DFT results

1. LuGa2AlS6 (R3, #146): PET-MAD-S 1.6 (machine-learned potential) incompressibility 87 GPa